DFT results

CH3CCH adsorbed on Al-terminated θ-CuAl2(001) by RPBE//rev-vdW-DF2 (remark: the same calculation in rev-vdW-DF2 missed its lab check) => adsorption energy (negative values indicate binding) -1.58 eV, formation energy (reference species: CH$_4$(g), H$_2$(g)) 3.38 eV
alpha-GeSe [Pnma], Mg interstitial by r2SCAN+rVV10 (remark: this charge state isn't settled) => closest magnesium–selenium distance, charge state +2 2.52 Å
gaseous (tert-butyl)phosphine (PH2(tBu)), P atom (bonded to 2 H and C), molecule in isolation by r2SCAN+rVV10 => r(P-H) 1.42 Å, r(P-C) 1.88 Å
InGaZnO$_4$ [P2/m], N interstitial, Ga and Zn ordered in rows, charge +2, spin 1/2, about Cs symmetry, nucleus: Ga with 5 O at 1.83 to 2.09 Å, 2.47 Å from the atom with the most spin by PBEsol on HSE06 geometries => N↑ − N↓ in the atom's Voronoi cell 0.000 electrons
aqueous species WO(O$_2$)$_2$(OH)(H$_2$O)⁻, distorted pentagonal bipyramidal, singlet, ligand bound by 4 O; ligand, in any protonation state: peroxide by ωB97M-V/SMD//B3LYP-D4 with no outer waters => E$_{HOMO}$ -9.540 eV, LUMO energy level (E$_{LUMO}$, potentially a diffuse state) 0.893 eV, solvation free energy (continuum model) -300.2 kJ/mol, μ about the COM 7.00 D
NH3 adsorbed on Si/Ti-terminated Ti5Si3(0001) by optB88-vdW//rev-vdW-DF2 (remark: the same calculation in rev-vdW-DF2 missed its lab check; the program warned about an electronic state) => adsorption energy (negative values indicate binding) -1.26 eV
disordered RuO2 layer on Ru(0001), with 3.8 OH per nm² (a model of ruthenium's native oxide), reaction OH* + aniline → NHPh* + H2O, 1.57 nm² cell, gas at 10 Pa by transition-state theory on r2SCAN+rVV10 (remark: this method missed its lab check on sticking probabilities; a lower path may exist; no saddle was found; one patch of a glass that a learned potential made) => log10 of the site-normalised net rate (s⁻¹) at 150 °C, parallel reactions not considered -3.2, log10 of the site-normalised net rate (s⁻¹) at 250 °C, parallel reactions not considered 0.7, log10 of the site-normalised net rate (s⁻¹) at 350 °C, parallel reactions not considered 3.1, log10 of the site-normalised net rate (s⁻¹) at 450 °C, parallel reactions not considered 3.4
gas-phase dissociative ionization e⁻ + MoCpH → MoH⁺ + Cp + 2 e⁻ by CCSD(T)//ωB97X-D3(BJ) (remark: not checked against measurements; a large triples correction; a ground state's spin is unsure) => thermochemical threshold E$_{th}$(0 K) 10.89 eV
C [Fd$\bar{3}$m], substitutional B, -1 charge state, 1 × 10²⁰ defects per cm³, excluding phonon scattering by free carriers by PBEsol (partly with r2SCAN force constants) + T-matrix and Boltzmann transport (remark: the same calculation in r2SCAN missed its lab check on dopants that give free carriers) => mean phonon relaxation rate due to defect scattering at 4 THz 0.0064 ns⁻¹, mean phonon relaxation rate due to defect scattering at 6 THz 0.032 ns⁻¹, mean phonon relaxation rate due to defect scattering at 8 THz 0.11 ns⁻¹, mean phonon relaxation rate due to defect scattering at 12 THz 0.67 ns⁻¹, mean phonon relaxation rate due to defect scattering at 16 THz 4.9 ns⁻¹, mean phonon relaxation rate due to defect scattering at 24 THz 8.6 ns⁻¹
amorphous SiO2 with 4.1 OH per nm², reaction O-H* + Hf(NEtMe)4 → O-Hf(NEtMe)3* + HNEtMe (Hf(NEtMe)4 = tetrakis(ethylmethylamido)hafnium) at a full inhibitor layer of butylphosphonic acid (bound by BuPO3H2 + OH* → PC4H10O3* + H2O; 3.4 per nm²), less one molecule per cell,, 1.45 nm² cell, gas at 10 Pa by transition-state theory on HSE06-D3(BJ)//r2SCAN+rVV10 (remark: not checked against measurements; an unconfirmed saddle; one patch of a glass that a learned potential made; the separated products may be too high; the slab has a lower form; with estimated vibrations) => log10 of the site-normalised net rate (s⁻¹) at 150 °C, parallel reactions not considered -0.5, log10 of the site-normalised net rate (s⁻¹) at 250 °C, parallel reactions not considered -1.9, log10 of the site-normalised net rate (s⁻¹) at 350 °C, parallel reactions not considered -2.9
the aqueous equilibrium [Fe(H2O)6]³⁺ + C3H3N2⁻ ⇌ [Fe(C3H4N2)(OH)(H2O)4]²⁺ + H2O, ligand, in any protonation state: imidazole by ωB97M-V/C-PCM//B3LYP-D4 with no outer waters (remark: the same calculation in ωB97M-V/SMD missed its lab check) => log10 of the complex formation constant at 25 °C 40.6
CH$_3$C(C)OH(ads) → CH$_3$C(C)O(ads) + H(ads) on the Ru(0001) surface by optB88-vdW//rev-vdW-DF2 (remark: the same calculation in rev-vdW-DF2 missed its lab check) => forward barrier E$_a$,fwd, referenced to the adsorbed reactant 0.62 eV
(2×1)-reconstructed Si(100) carrying one Cl on every dimer atom, etch step H(g) → H (on its neighbour Si), with the surface's Si-Si parted (the first reaction of H• near the Si-Si back bond of (*Si)2(*SiCl)SiCl), 1.18 nm² supercell by HSE06-D3(BJ)//r2SCAN+rVV10 with a CCSD(T) cluster correction (remark: not checked against measurements) => E$_{ads}$ of the reactant prior to reaction (more negative = stronger binding) -0.02 eV, reaction energy with the separated reactants as the zero of energy -0.85 eV
amorphous HfO$_2$ surface with OH at an areal density of 6.7 nm⁻², N atom (bonded to 2 H and N, and to Hf of the surface) of intact adsorbed N2H4, adsorption density 0.84 nm⁻² by PBEsol ΔSCF on r2SCAN+rVV10 geometries (remark: its lab check passed, but had no case like this; one small patch, and a learned potential made the glass) => N 1s core-level binding energy (CLBE, from the surface's pre-adsorption vacuum level, aligned to one measured peak) 405.87 eV
amorphous In-Ga-Zn oxide (In:Ga:Zn = 1:2:1), O atom (bonded to 2 In, 1 Ga and 1 Zn at 1.88 to 2.49 Å), defect-free, quenched sample 2 by r2SCAN with semicore states (remark: such values missed their lab check; a learned potential made the glass) => ¹⁷O C_Q -3.84 MHz
aqueous oxidation of the Si-H bond of Si-H on the dimer of a nine-atom cage cut from Si(100) and capped with H (a cluster model of silicon) by H2O2, 3 additional explicit water molecules, 1 M etchant, stepwise oxidation by LC-ωPBE-D3(BJ)/SMD//B3LYP-D4 (remark: this method missed its lab check; the change with temperature is unreliable) => log10 of the Eyring rate constant per bond (s⁻¹) at 80 °C and 1 M etchant -12.3
pair of neutral Ga and Bi atoms in vacuum, lowest electronic state found, relative to the separated-atom limit by scalar-relativistic r2SCAN (remark: not checked against measurements; lacks spin-orbit coupling, which matters here) => potential energy of interaction with the atoms 1.1 Å apart 133.9 eV, potential energy of interaction with the atoms 1.2 Å apart 84.53 eV, potential energy of interaction with the atoms 1.3 Å apart 53.92 eV, potential energy of interaction with the atoms 1.4 Å apart 34.55 eV, potential energy of interaction with the atoms 1.5 Å apart 22.05 eV, potential energy of interaction with the atoms 1.6 Å apart 13.89 eV
amorphous silicon oxycarbide with 9% C and no H (modelled as Si42C10O64), reaction Si-O + NH3 → Si-NH2 + H-O of one molecule with one Si-O bond, at one 1.61 Å bond picked as typical, with the attacked Si bonded to 4 O, and the leaving O to 2 Si at an angle of 129° to the bond by r2SCAN+rVV10 (remark: the glass is a bond-switching model) => ΔZPE of the pre-reaction complex (vs. free molecule + bare glass) 0.05 eV
MoO$_2$Cl$_2$ adsorbed on H-terminated 4H-SiC(0001), with one H on each top Si atom, molecularly adsorbed at 1.02 per nm² by ωB97M-V//r2SCAN+rVV10 (remark: not checked against measurements) => E$_{ads}$ (negative for stable adsorption) -0.36 eV
Ru_2 on clean β-Mo$_2$N(001) by PBEsol (remark: the same calculation in r2SCAN+rVV10 missed its lab check; reactions weren't searched for, so a lower one may exist) => relative energy of the surface-bond-cleaving geometry versus the lowest-lying intact geometry -1.23 eV
organosilicate glass (SiCOH) with two methyl groups to three Si (modelled as Si27C18O45H54), reaction Si-O + HF → Si-F + H-O of one molecule with one Si-O bond, at one 1.63 Å bond picked for a low transition state, with the attacked Si bonded to 3 O and 1 C, and the leaving O to 2 Si at an angle of 134° to the bond by r2SCAN on r2SCAN+rVV10 geometries (remark: not checked against measurements; the glass is a bond-switching model) => initial-state energy (molecule next to the bond) referenced to the free gas and the bare glass -0.32 eV
ligand substitution [Co(H$_2$O)$_6$]²⁺ + CH$_3$O$_3$S⁻ ⇄ [Co(CH$_3$O$_3$S)(H$_2$O)$_5$]⁺ + H$_2$O in aqueous medium, ligand, in any protonation state: methanesulfonate by ωB97M-V/SMD//B3LYP-D4 with 12 explicit outer waters (remark: this method missed its lab check; the method's mean absolute error on like measurements is 1.8 log units) => log10 of the complex formation constant at 25 °C 3.0, standard reaction free energy ΔG° at 25 °C -16.8 kJ/mol
hexagonal La$_2$O$_3$, oxygen divacancy, charge -2, spin 1, on the O site with 6 La at a mean 2.73 Å and the O site with 4 La at a mean 2.39 Å, about Cs symmetry, nucleus: La with 6 O at 2.38 to 2.85 Å, 3.69 Å from the atom with the most spin by PBEsol on HSE06 geometries => N↑ − N↓ in the atom's Voronoi cell 0.131 electrons
rutile SnO$_2$ [P4$_2$/mnm], Mg interstitial, at the energy minimum of the migration path by HSE06 (remark: not checked against measurements) => min eig(P$_{ij}$), elastic dipole tensor, q = +2, E$_F$ − E$_{VBM}$ = 0 (positive for expansion) 2.9 eV, P$_2$ (principal elastic dipole components ordered P$_1$ ≤ P$_2$ ≤ P$_3$, positive = expansive), q = +2, E$_F$ = E$_{VBM}$ 8.6 eV, largest principal value of the elastic dipole tensor in charge state +2 with the Fermi level at the VBM (positive for lattice expansion) 16.0 eV
H3PO4 + Ge(OH)3(OGeF(OH)2) → P(O)(OH)2(OGeF(OH)2) + Ge(OH)4 (in aqueous solution), undissociated molecules at 1 mol/L in pure water, no explicit solvent by PBE0-D3(BJ)/SMD//B3LYP-D4 (remark: checked against only a few measurements) => change in Gibbs energy on reaction at 25 °C 2.2 kJ/mol
second intermediate of Ge-O bond breaking in the aqueous etching of GeO$_2$ by HCl (modeled with the Ge(OH)$_2$F-OGe(OH)$_3$ cluster), 3 further explicit waters, etchant at 1 mol/L, its parts already together, associative path; at this point: adduct by ωB97M-V/SMD//B3LYP-D4 => WBI of the Ge–O bond to the leaving group 0.41, IAO charge on the central Ge atom 1.63 e, charge of the departing O atom in the intrinsic atomic orbital basis -0.80 e, Wiberg bond index of the newly formed Ge–Cl bond 0.82
monoclinic ZrO$_2$ [P2$_1$/c], Cl substitutional on O, charge +2, spin 1/2, on the O site with 3 Zr at a mean 2.09 Å, about C1 symmetry, nucleus: Zr with 7 O at 2.05 to 2.31 Å, 2.15 Å from the atom with the most spin by PBEsol on HSE06 geometries (remark: this charge is never the stable one; the isotropic part is numerically unsure by about 3 MHz; the isotropic part lacks core polarization) => ⁹¹Zr isotropic hyperfine coupling constant 8.47 MHz
TiAl$_3$ [I4/mmm], vacancy-mediated migration of Pd, substituting for Al, as a complex with a vacant Al site by optB86b-vdW on r2SCAN geometries (remark: not checked against measurements; the host rearranges differently round the pair and the lone vacancy) => solute–vacancy binding energy (positive = attractive) 0.40 eV
interstitial H$_2$ in amorphous In-Zn-O (In:Zn = 1:1), mean of void-adjacent sites by HSE06 (relaxed in HSE06) + transition-state theory with r2SCAN prefactors (remark: a learned potential made the glass; not checked against measurements) => common logarithm of the H$_2$ jump rate over the lowest barrier, per second, 100 °C, charge state 0 -2.8, common logarithm of the H$_2$ jump rate over the lowest barrier, per second, 250 °C, charge state 0 1.5, common logarithm of the H$_2$ jump rate over the lowest barrier, per second, 400 °C, charge state 0 3.9
amorphous In-Ga-Zn-O (In:Ga:Zn = 1:1:2), Zn atom (bonded to 4 O; 3.83 Å from the defect) at an O vacancy holding one H (charge -1; as H on metal; the missing O was bonded to 2 In and 2 Zn; nearest metals Zn at 1.6 Å, In at 1.9 Å, Zn at 2.3 Å, In at 2.8 Å and Zn at 3.5 Å) by LAK on r2SCAN geometries (remark: such values missed their lab check; a learned potential made the glass; metals trap two of the electrons, and in HSE06 such forms are almost never as stable as charge +1) => ⁶⁷Zn quadrupole coupling constant (C_Q) -13.2 MHz
N on C's site with added H near the interface of SiO2 on 4H-SiC(11-20), d = 2.4 Å into 4H-SiC from interface 1 by HSE06 (remark: one site in one model; shallow levels aren't counted; the passivant doesn't stay bonded at the defect; its depth differs with its charge) => stable charge state at the VBM of 4H-SiC 2 e, stable charge state for E$_F$ at the 4H-SiC conduction band minimum 0.00 e
Ir(111), with a quarter layer of O in fcc hollows (2×2), W atom (bonded to 6 F, and to O of the surface) of intact adsorbed WF6, coverage 0.98 per nm² by PBEsol ΔSCF on r2SCAN+rVV10 geometries (remark: not checked against measurements; partly dissociated, with a bond stretched by over 18%; a bond of the surface opens; less sure for a transition metal in a compound) => shift in W 4f7/2 core ionisation energy (binding energy plus adsorbate-free surface work function) relative to tungsten attached to 6 F in WF$_6$ gas -5.00 eV